First-principles data

## tetragonal Al2HfSi in I-4m2
OFR2 results
formation energy per atom: -0.37 eV per atom

## Mg2Zn5STe6 in R3m
PBEsol results
remark: doubtful
mean high-frequency relative permittivity: 7.779
κl,avg (300 K): 2.932 W/(m K)
basal-plane (⊥ c) lattice thermal conductivity at room temperature: 3.112 W/(m K)
c-axis κ_lat at room temperature: 2.571 W/(m K)
average lattice thermal conductivity of the isotopically pure crystal at room temperature: 2.982 W/(m K)
n_avg (long-wavelength limit, mean over directions): 2.789

## monoclinic scandium dioxide in C2/m, uniaxial [100] strain of +3%
HSE06+BSE results
ground-state direct-exciton binding energy: 0.709 eV
photon energy of the first optically allowed exciton resonance: 4.564 eV
RI at 589 nm (incl. excitons): 2.173

## tetragonal AlCGaLaMn2 in P4mm
PBEsol+SOC results
D(E) averaged from about 0.2 eV below to about 0.2 eV above EF: 0.515 states/eV per atom
largest single-site spin moment (m_max): 0.932 Bohr magnetons
largest absolute orbital contribution to an atom's magnetic moment: 0.011 Bohr magnetons

## orthorhombic Ir3RhTa2Ti2 in Fmmm
LDA results
remark: doubtful: it includes the strain energy of another functional's geometry
formation energy per atom: -0.67 eV per atom

## trigonal Al2Co2Ge in P-3m1
TPSS results
D(E) averaged from about 0.2 eV below to about 0.2 eV above EF: 0.626 states/eV per atom

## orthorhombic ordered PbGe0.25Sn0.75 in Amm2, -1.6% biaxial strain parallel to (010)
r2SCAN results
remark: without LO-TO splitting
highest optical phonon frequency at Γ: 192 1/cm

## tetragonal Se4SnZn2 in I-4
WC results
formation energy per atom: -0.51 eV per atom